Computed values

tantalum pentoxide (Pmmn, no. 59), +2.25% biaxial strain in the (001) plane, other dimensions held
functional: PET-OMat-S (machine-learned potential)
frequency of the lowest Γ-point optical mode (negative values denote imaginary frequencies): -63.53 cm⁻¹

Sc₂InN₃ (Immm, no. 71)
functional: LDA
frequency of the lowest Γ-point optical mode (negative values denote imaginary frequencies): 140.7 cm⁻¹

ordered W₀.₅Mo₀.₅O₃ (P4mm, no. 99)
functional: PBE
frequency of the lowest Γ-point optical mode (negative values denote imaginary frequencies): -736.6 cm⁻¹

diindium pentatelluride (I4/m, no. 87)
functional: PBEsol
frequency of the lowest Γ-point optical mode (negative values denote imaginary frequencies): 38.77 cm⁻¹

NaInClI (P4/mmm, no. 123)
functional: PET-MAD-S 1.6 (machine-learned potential)
frequency of the lowest Γ-point optical mode (negative values denote imaginary frequencies): -101.5 cm⁻¹

BaAg₂O₂ (I4₁/amd, no. 141), on the lattice of SrAg2O2
functional: r2SCAN
frequency of the lowest Γ-point optical mode (negative values denote imaginary frequencies): 23.47 cm⁻¹

Cd2SeTe (R3m), +2% biaxial strain in the (0001) plane, other dimensions held
functional: PET-OMAD-S (machine-learned potential)
frequency of the lowest Γ-point optical mode (negative values denote imaginary frequencies): 30.73 cm⁻¹

Cd2MoSiO6 (Fm-3m)
functional: MACE-MPA-0 (machine-learned potential)
frequency of the lowest Γ-point optical mode (negative values denote imaginary frequencies): -249.2 cm⁻¹

Cu₂OSe (R3̄m, no. 166)
functional: SevenNet-l3i5 (machine-learned potential)
frequency of the lowest Γ-point optical mode (negative values denote imaginary frequencies): -216.6 cm⁻¹

Zr₂SbAs₃S₁₂ (Pm, no. 6)
functional: PET-MAD-S 1.6 (machine-learned potential)
frequency of the lowest Γ-point optical mode (negative values denote imaginary frequencies): 44.50 cm⁻¹

ScBSe₃ (I4̄m2, no. 119)
functional: PET-MAD-S 1.6 (machine-learned potential)
frequency of the lowest Γ-point optical mode (negative values denote imaginary frequencies): 42.27 cm⁻¹

Ga3AlSb2As2 (P3m1)
functional: PET-OMat-S (machine-learned potential)
frequency of the lowest Γ-point optical mode (negative values denote imaginary frequencies): 37.14 cm⁻¹